DFT results

Zn$_{8}$Cu$_{3}$Sr$_{3}$ (space group Immm) by TPSS => DOS near E$_{F}$ (about ±0.4 eV) 0.456 states/eV per atom
AlRu$_{4}$ (space group I4/m) by SOGGA => DOS near E$_{F}$ (about ±0.4 eV) 1.141 states/eV per atom
Fe2Zr3Si4 (space group C2/m), Hf substituting for Zr (13-fold site), 1 in 9 by HISS+SOC => DOS near E$_{F}$ (about ±0.4 eV) 0.281 states/eV per atom
Zn$_{2}$PtPd$_{3}$ (space group P4/mmm) by PBEsol => DOS near E$_{F}$ (about ±0.4 eV) 0.662 states/eV per atom, Voigt–Reuss–Hill shear modulus 67.23 GPa, Young's modulus E in the Hill approximation 180.7 GPa, elastic stiffness c11 288.1 GPa, elastic stiffness c12 119.4 GPa, elastic stiffness c13 174.3 GPa